We ran HSE06 hybrid DFT on AlYO$_2$S (space group P4mm) ((001)-plane biaxial strain: -3.6%) and found that its onset of strong absorption (10 per μm) is 5.423 eV, its reflectance at 589 nm is 12.28 %, its refractive index at 589 nm is 2.079, its extinction coefficient at 589 nm is 0.000, its refractive index at 193 nm is 2.749 and its extinction coefficient at 193 nm is 0.419. When ordered Hf$_{0.5}$Ti$_{0.5}$Pd$_2$ (space group P4$_2$/mmc) is calculated with OFR2 (remark: doubtful: it includes the strain energy of another functional's geometry), the formation energy is -0.7 eV/atom. When SrAuBi (space group R3m) is calculated with DFT (PBEsol), the density of states within about 0.2 eV of the Fermi level is 0.199 states/eV per atom and the energy relative to the P-6m2 structure is -7.11 meV/atom. We ran HSE06 hybrid DFT on Au$_4$Nb (space group I4/mmm) and found that its calculated band gap is 0.0 eV. We ran PET-OMat-S (machine-learned potential) on CuFe$_3$ (space group Pm$\bar{3}$m) (remark: without LO-TO splitting) and found that its highest zone-center phonon is 287 cm-1. We ran rev-vdW-DF2 on LaFCl$_2$ (space group R3m) (uniaxial strain ε = +1.5% along [1$\bar{1}$00]) and found that its hole mass (harmonic mean over directions) is 1.113 m_e, its energy relative to the unstrained cell is 1.273 meV/atom and its uniaxial stress, positive in tension is 1.126 GPa. We ran r2SCAN meta-GGA on AgNiTi$_4$ (space group P4/mmm) (biaxially strained by +2% in the (110) plane, cell otherwise fixed) and found that its mean distance to the nearest neighbour is 2.732 Å, its shortest distance from Ti to its first shell of neighbours is 2.613 Å and its longest distance from Ti to its first shell of neighbours is 3.106 Å. We ran DFT (PBEsol) on NiPt$_2$PdGe$_2$ (space group P3m1) (under an applied pressure of 3 GPa) and found that its density of states within about 0.2 eV of the Fermi level is 0.398 states/eV per atom. When Li3PO4 (space group I-42m) is calculated with PET-OMat-S (machine-learned potential), the bulk modulus is 73 GPa. We ran DFT (PBEsol) on La$_4$AsSe$_2$S (space group Fmmm) and found that its density of states within about 0.4 eV of the Fermi level is 0.505 states/eV per atom. In the lab, Ni2B (I4/mcm) shows a = 4.99, c = 4.244 Å (CuAl2 type) and a density of 7.9 g/cm³ (CuAl2 type). When dinickel boride (space group I4/mcm) is calculated with r2SCAN meta-GGA, the lattice constant a is 4.929 Å, the lattice constant c is 4.214 Å, the density is 8.318 g/cm³, the mean distance to the nearest neighbour is 2.111 Å, the shortest distance from Ni to its first shell of neighbours is 2.113 Å and the longest distance from Ni to its first shell of neighbours is 2.686 Å. When Ta2Pd2AlIn (space group P-4m2) is calculated with HSE06 hybrid DFT, the volume is 19 Å³/atom. We ran DFT (PBEsol) on Au$_2$Li$_2$SeS (space group C2/m) (biaxially strained by +1% in the (010) plane, cell otherwise fixed) and found that its energy relative to the unstrained cell is 0.744 meV/atom and its mean in-plane stress, positive in tension is 0.574 GPa. We ran r2SCAN meta-GGA on Sr4GeSeCl2 (space group P2/m) and found that its onset of strong absorption (10 per μm) is 1.435 eV, its reflectance at 589 nm is 21.84 %, its refractive index at 589 nm is 2.460, its extinction coefficient at 589 nm is 0.786, its refractive index at 193 nm is 1.677 and its extinction coefficient at 193 nm is 0.897. When InAs (F-43m) is measured, the formation enthalpy is -58.6 kJ/mol, or -0.304 eV/atom (298 K). We ran DFT-LDA on rock-salt indium arsenide and found that its formation energy is -0.1 eV/atom. We ran HSE06 hybrid DFT on WMnN$_2$ (space group P6$_3$/mmc) and found that its calculated band gap is 0.0 eV.